formula, symmetry, case, method, remark, result
Co4YLa, "Pmmm, #47", "point defect Rh_Co (site 2 of 2), 1 out of 16", r²SCAN, -, DOS near E_F (about ±0.4 eV) 0.659 states/eV per atom; spin polarization P close to the Fermi level -18.69 %; total spin moment m_s of the cell 18.08 Bohr magnetons; maximum site-projected spin moment 1.629 Bohr magnetons
Pt2La2SiGe3, "Amm2, #38", -, PET-MAD-S 1.6 (machine-learned potential), -, polycrystalline shear wave velocity 2.097 km s⁻¹; Debye temperature from elastic wave velocities 253.6 K
mitrofanovite Pt3Te4, "R-3m, #166", -, LDA, -, DOS near E_F (about ±0.4 eV) 0.339 states/eV per atom
Cd8SeS3Te4, Pm, -, HSE06, doubtful: it includes the strain energy of another functional's geometry, ΔE_mix vs. R3m Cd2SeTe and R3m Cd2STe 0.499 meV per atom
Mo4V, "C2/m, #12", "(001) surface plane, 5.3 Å thick film", WC, -, calculated energy gap 0.0 eV
Nb2Ta3C5, "Immm, #71", -, SevenNet-0 (machine-learned potential), -, atomic volume 11 Å3/atom
Ag2MgBa2, "P4/mbm, #127", -, r²SCAN+SOC, -, DOS near E_F (about ±0.4 eV) 0.684 states/eV per atom
HfNb2Ge, Cmcm, "(001) surface, 8.1 Å film", PBEsol, -, WF 4.3 eV
Ni2HfB2, "I4/mmm, #139", "(100) surface plane, 6.8 Å thick film", HSE06, doubtful: it includes the strain energy of another functional's geometry, surface formation energy 3.3 J/m2
ScNiAlN, P4/nmm, "(100) surface, 5.0 Å film", HSE06, -, DOS near E_F (about ±0.2 eV) 0.474 states/eV per atom
CoAgF4, "Cmmm, #65", -, PBEsol+U, not the ground state; doubtful, orientationally averaged effective hole mass (harmonic average) 1.744 m₀
Cd5ZnS2Se4, P31m, "(10-10) surface, 6.3 Å film", r²SCAN, -, E_vac − E_VBM 6.0 eV
In5NiCo4, "P4/mmm, #123", "(110) surface plane, 6.5 Å thick film", PBEsol, -, total magnetic moment per atom 0.2 μ_B/atom
Ti2Si, P-62m, -, PBEsol, -, DOS near E_F (about ±0.4 eV) 0.712 states/eV per atom
GdPS, Pnma, "Se substituting for S (site 2 of 2), 1 in 16", Hartree-Fock, -, total spin moment m_s of the cell 112 Bohr magnetons; maximum site-projected spin moment 7.068 Bohr magnetons
MgBeSe2, Cm, "(010) surface, 5.8 Å film", r²SCAN+D3(BJ)-ATM, -, electron affinity 3.2 eV